DFT results

- ordered Cs0.75Rb0.25Br (I4/mmm), neutral O at an interstitial site, 32-atom cell, from the pure elements: hybrid DFT (HSE06) (remark: doubtful: it includes the strain energy of another functional's geometry) formation energy 1.25 eV
- vanadium molybdenum niobium sulfide (VMo2NbS8) (Cm), neutral Mo vacancy defect (site 2 of 2), 24-atom cell, from the pure elements: DFT (PBEsol) (remark: doubtful: it includes the strain energy of another functional's geometry) formation energy 5.20 eV
- strontium niobium oxide (Sr4Nb3O10) (I4/mmm), neutral Nb vacancy defect (site 1 of 2), 34-atom cell, from the pure elements: DFT (r2SCAN) formation energy 2.35 eV
- MgCd3STe3 (R3m), neutral Te vacancy defect (next to 1 Cd and 3 Mg), 32-atom cell, from the pure elements: vdW-DF3-opt2 formation energy 2.96 eV
- Ta4NbW11 intermetallic (P-4m2), neutral W vacancy defect (site 3 of 7), 32-atom cell, from the pure elements: r2SCAN+SOC (remark: doubtful: it includes the strain energy of another functional's geometry) formation energy 5.00 eV
- Cd5Zn3Se6Te2 (R3m), neutral Se vacancy defect (site 6 of 6), 48-atom cell, from the pure elements: optB88-vdW (remark: doubtful: it includes the strain energy of another functional's geometry) formation energy 2.69 eV
- zirconium tungsten molybdenum sulfide (ZrWMo2S8) (P-6m2), neutral S vacancy defect (site 2 of 4), 36-atom cell, from the pure elements: r2SCAN+rVV10 formation energy 3.90 eV
- Ta3Ru (Fm-3m), neutral Ta vacancy (next to 4 Ru and 4 Ta), 32-atom cell, Ru-rich: DFT (r2SCAN) formation energy 3.68 eV